Simulation summary

1. barium platinum silicide (Ba8Pt3Si43) (R32): r2SCAN meta-GGA distance between nearest silicon atoms 2.32 Å, nearest-neighbour bond length d(Pt–Si) 2.35 Å, nearest-neighbour bond length d(Ba–Si) 3.26 Å